Calculated properties

Crystal, Symmetry, Method, Remark, Elastic Debye temperature [K]
monoclinic Ga₅PSb₄, No. 8, PET-OMAD-S (machine-learned potential), -, 257.1
monoclinic ZrGe₂O₆, No. 8, PBEsol, -, 592.5
CsRbCaH4, I4mm, PBEsol, -, 243.3
rhombohedral SrSnSe₂, No. 166, LDA, -, 253.6
rhombohedral CsYIn₂Br₆, No. 146, PBEsol, -, 70.15
rhombohedral BaScPdCd, No. 160, HSE06, -, 163.3
tetragonal CsBe₄P₃, No. 123, PBEsol, -, 473.0
orthorhombic HfZrTi₂N₄, No. 25, PBEsol, -, 651.9
orthorhombic FrPtH, No. 63, BEEF-vdW, -, 103.6
orthorhombic Al₅P₂As₂Sb, No. 44, PET-OMAD-S (machine-learned potential), -, 378.0
orthorhombic NiCuIn, No. 38, HSE06, -, 305.4
tetragonal TaRhNiAu, No. 119, PBEsol, -, 343.4
trigonal SrCa₂Sb₂, No. 164, LDA, -, 215.6
orthorhombic Li₂BeS₂, No. 72, PET-OMAD-S (machine-learned potential), -, 484.0
monoclinic MgAs₂P₂, No. 14, AM05, -, 344.1
tetragonal WRu₂Zn, No. 123, HSE06, -, 397.3
orthorhombic BaSnZnSb₂, No. 36, HSE06, -, 201.4
tetragonal HfNbZnIn, No. 99, PBEsol, -, 304.0
rhombohedral CaSb₂HfO₆, No. 146, r²SCAN, doubtful, 278.0
tetragonal tin monophosphide, -, r²SCAN, -, 323.6
monoclinic CaO₄, No. 10, r2SCAN+D3(BJ), -, 410.0
tetragonal MgCd₄Se₅, No. 119, PBEsol, -, 189.7
tetragonal KBaSF, No. 129, PBEsol, -, 228.6
orthorhombic In₅P₄As, No. 44, PET-OMAD-S (machine-learned potential), -, 277.9